Computed values

Crystal & System & Method & Remark & Result \\
\hline
(111) face of bare gold & ordered monolayer of the carboxylic acid C12H25NO2 (R-COOH → RCOO* + ½ H2, R = 11-aminoundecyl) & rev-vdW-DF2 & this kind of calculation missed its lab check; without the herringbone reconstruction & packing density with the lowest energy per molecule (out of 3.92, 4.58 and 5.49) 5.49 molecules/nm² \\
bare AlN(10-10) & ordered monolayer of the phosphonic acid C6H6F9O3P (R-PO(OH)2 → RPO3H* + H*, R = 1H,1H,2H,2H-perfluorohexyl, H* on a surface anion) & rev-vdW-DF2 & this kind of calculation missed its lab check; at one density or more, protons moved, so the layer isn't quite the equation's product & packing density with the lowest energy per molecule (out of 2.16, 2.59 and 3.24) 2.16 molecules/nm² \\